First-principles data

Co$_{2}$Al$_{5}$ intermetallic (P6$_{3}$/mmc, No. 194)
functional: DFT-r2SCAN
ΔE$_{f}$: -0.43 eV atom⁻¹
measured: formation enthalpy = -70 kcal/mol (hexagonal)

CsNaMgO$_{2}$ (cesium sodium magnesium oxide) (C2/c, No. 15)
functional: DFT (LDA)
remark: doubtful: it includes the strain energy of another functional's geometry
ΔE$_{f}$: -2.04 eV atom⁻¹

Hf2WAl2Ga (C2/m)
functional: DFT-PBEsol
ΔE$_{f}$: -0.36 eV atom⁻¹

Ti$_{5}$MoRu$_{4}$ intermetallic (P4/mmm, No. 123)
functional: DFT-HSE06
remark: doubtful: it includes the strain energy of another functional's geometry
ΔE$_{f}$: -0.81 eV atom⁻¹

Sb$_{6}$Se$_{4}$Te$_{5}$ (C2/m, No. 12), sheet, number of layers: 1
functional: r2SCAN+rVV10+SOC
remark: doubtful: it includes the strain energy of another functional's geometry
ΔE$_{f}$: -0.12 eV atom⁻¹

BaPtZn (P63/mmc)
functional: r2SCAN+SOC
remark: doubtful: it includes the strain energy of another functional's geometry
ΔE$_{f}$: -0.70 eV atom⁻¹

Ti$_{5}$Ru$_{6}$Sb (titanium ruthenium antimonide) (Immm, No. 71)
functional: r2SCAN+SOC
remark: doubtful: it includes the strain energy of another functional's geometry
ΔE$_{f}$: -0.75 eV atom⁻¹

La2YAg6Al6 (Fmmm)
functional: PET-OMat-S (machine-learned potential)
ΔE$_{f}$: -0.33 eV atom⁻¹

W3Pt (Pm-3n)
functional: DFT (LDA)
remark: doubtful: it includes the strain energy of another functional's geometry
ΔE$_{f}$: -0.01 eV atom⁻¹

AlGa$_{3}$P$_{2}$Sb$_{2}$ (R3m, No. 160)
functional: DFT-PBEsol
ΔE$_{f}$: -0.19 eV atom⁻¹

Ta$_{4}$N$_{5}$ (tantalum nitride) (I4/m, No. 87)
functional: r2SCAN+SOC
remark: doubtful: it includes the strain energy of another functional's geometry
ΔE$_{f}$: -1.26 eV atom⁻¹

Mg$_{2}$LaCo$_{9}$ intermetallic (R$\bar{3}$m, No. 166)
functional: DFT-HSE06
remark: doubtful: it includes the strain energy of another functional's geometry
ΔE$_{f}$: 0.02 eV atom⁻¹

Sc$_{2}$Au$_{6}$In intermetallic (C2/m, No. 12)
functional: DFT-PBEsol
ΔE$_{f}$: -0.60 eV atom⁻¹

Rb$_{3}$RhF$_{6}$ (rubidium rhodium fluoride) (P$\bar{3}$m1, No. 164)
functional: rev-vdW-DF2
remark: doubtful: it includes the strain energy of another functional's geometry
ΔE$_{f}$: -2.38 eV atom⁻¹

Mg$_{2}$GePbP$_{4}$ (I$\bar{4}$, No. 82)
functional: rSCAN
ΔE$_{f}$: -0.30 eV atom⁻¹

Ag$_{3}$SiTe$_{4}$ (I$\bar{4}$2m, No. 121)
functional: DFT-PBEsol
ΔE$_{f}$: -0.02 eV atom⁻¹

Cr12Sn3Si (Fm-3)
functional: DFT-r2SCAN
ΔE$_{f}$: 0.33 eV atom⁻¹

TiRhCu intermetallic (I4mm, No. 107)
functional: BLYP
remark: doubtful: it includes the strain energy of another functional's geometry
ΔE$_{f}$: -0.47 eV atom⁻¹

Ba3SrSi8 (P-3m1)
functional: DFT-r2SCAN
ΔE$_{f}$: -0.42 eV atom⁻¹

MgTl2SiTe2Se2 (C2)
functional: DFT (LDA)
ΔE$_{f}$: -0.47 eV atom⁻¹

YIn$_{5}$O$_{9}$ (yttrium indium oxide) (Cm, No. 8)
functional: DFT (LDA)
remark: doubtful: it includes the strain energy of another functional's geometry
ΔE$_{f}$: -2.22 eV atom⁻¹

Ti$_{5}$Rh$_{4}$Pt intermetallic (P4/mmm, No. 123)
functional: r2SCAN+SOC
remark: doubtful: it includes the strain energy of another functional's geometry
ΔE$_{f}$: -0.82 eV atom⁻¹

Ni5SnSe2 (I4/mmm)
functional: SevenNet-0 (machine-learned potential)
remark: doubtful: it includes the strain energy of another functional's geometry
ΔE$_{f}$: -0.30 eV atom⁻¹

Ga$_{4}$B$_{2}$As$_{5}$Sb (P3m1, No. 156)
functional: DFT-PBEsol
ΔE$_{f}$: 0.04 eV atom⁻¹